Simulation summary

compound & case & functional & remark & E⊥ in the film (normal to the film plane, negative if opposing P) [MV/cm] \\
\hline
wurtzite-phase Zn0.67Mg0.33O (0001) layer between two grounded C-terminated TiC (111) contacts & 8-cation-layer film, minority cations ordered in zigzag chains, rocksalt TiC electrodes strained to the film lattice, monodomain & RPBE on r²SCAN+rVV10 geometries & not checked against measurements; the electrode is strained by up to 6.1%; an electrode reconstructed; an interface reacted; a band edge may be pinned at the Fermi level & -6.3 \\
ferroelectric o-phase (Pca21) Hf0.5Zr0.5O2 (001) layer between two grounded Mo (110) contacts & 8 cation planes thick, ordered alloy, bcc Mo strained to fit the film, abrupt single-domain model, polarization counted from cubic fluorite, with Zr in place of all the outermost cations at its top interface, polarized away from the top interface & PBEsol on r²SCAN+rVV10 geometries & not checked against measurements & -1.6 \\
ferroelectric o-phase (Pca21) Hf0.5Zr0.5O2 (001) layer between two grounded W (110) contacts & 8 cation planes thick, ordered alloy, bcc W strained to fit the film, abrupt single-domain model, polarization counted from cubic fluorite, with Ti in place of all the outermost cations at its top interface, polarized toward the top interface & RPBE on r²SCAN+rVV10 geometries & not checked against measurements & 3.2 \\
SrO-terminated SrMoO3(001) top electrode / P4mm BaTiO3(001) / SrO-terminated SrRuO3(001) bottom electrode stack in short circuit & 17 cation planes thick, ending in TiO2, cubic perovskite SrRuO3 and cubic perovskite SrMoO3 strained to fit the film, abrupt single-domain model, polarized away from the top interface, reached by spontaneous reversal from the opposite polarity & LDA on r²SCAN+rVV10 geometries & not checked against measurements; sensitive to the k-mesh; sensitive to spin; a band edge is near the Fermi level in r2SCAN+rVV10, so carriers may spill into the film & -0.8 \\
ferroelectric o-phase (Pca21) ZrO2 (001) layer between two grounded Mo (110) contacts & film of 8 cation layers, bcc Mo adopting the film's in-plane lattice, abrupt interfaces, one polarization domain, polarization with cubic fluorite as the zero, top-interface outermost cations each with 1/2 O less and 1/2 F more, P oriented toward the top interface & PBEsol on r²SCAN+rVV10 geometries & not checked against measurements & 0.8 \\
Ta(110)/wz-Ga0.67Sc0.33N(0001)/Ta(110) heterostructure under short-circuit conditions & 8 cation planes, ordered, zigzag minority-cation chains, bcc Ta matched to film, single domain & LDA on r²SCAN+rVV10 geometries & not checked against measurements; the electrode is strained by up to 6.4%; an interface reacted; rough, as the potential in the film isn't linear & -0.7 \\
a shorted capacitor of polar (Pca21) Hf0.5Zr0.5O2 (001) between VO2-ended SrVO3(001) electrodes & 8 cation planes thick, ordered alloy, cubic perovskite SrVO3 strained to fit the film, abrupt single-domain model, polarization counted from cubic fluorite & RPBE on r²SCAN+rVV10 geometries & not checked against measurements; the electrode is strained by up to 6.8%; an electrode reconstructed; sensitive to spin & 2.0 \\
polar tetragonal (P4mm) KNbO3(001) slab between the (001) faces of two short-circuited iridium electrodes & 16 cation-containing layers, NbO2/KO lower/upper terminations, face-centred cubic Ir strained into registry with the film, atomically abrupt, monodomain, after spontaneous down-to-up polarization reversal & r²SCAN+rVV10 & not checked against measurements; sensitive to the k-mesh; a band edge is near the Fermi level in r2SCAN+rVV10, so carriers may spill into the film & -1.0 \\
a shorted capacitor of tetragonal (P4mm) PbZr0.5Ti0.5O3 (001) between Ag(001) electrodes & 16 cation planes thick, ending in (Zr,Ti)O2 below and PbO above, ordered alloy, fcc Ag strained to fit the film, single domain, polarized toward the top interface & LDA on r²SCAN+rVV10 geometries & not checked against measurements; sensitive to the k-mesh & -2.1 \\
a shorted capacitor of wurtzite AlN (0001) between Pt(111) electrodes & 8 cation planes thick, fcc Pt strained to fit the film, abrupt single-domain model, with 1/3 H added for each outermost cation at its top interface, polarized toward the top interface & PBEsol on r²SCAN+rVV10 geometries & not checked against measurements; an electrode reconstructed & -0.7 \\
FE PbZr0.5Ti0.5O3 (tetragonal, P4mm, (001) orientation) contacted on both sides by TiC(001) electrodes shorted together & 16 cation planes thick, ending in (Zr,Ti)O2 below and PbO above, ordered alloy, rock-salt TiC strained to fit the film, abrupt single-domain model, polarized toward the top interface & TASK on r²SCAN+rVV10 geometries & not checked against measurements; the electrode is strained by up to 7.7%; carriers spilled into the film in r2SCAN+rVV10, so barriers and fields reflect a pinned band edge, not the interface & -4.7 \\
ferroelectric Pca2_1 Hf0.5Zr0.5O2(001) film sandwiched between Ti-terminated TiN(111) electrodes under short-circuit conditions & abrupt monodomain MFM stack, ordered alloy of 8 cation layers, rs-TiN strained to the ferroelectric's lattice, P with respect to cubic fluorite & r²SCAN+rVV10 & not checked against measurements; the film became distorted at an interface & -3.1 \\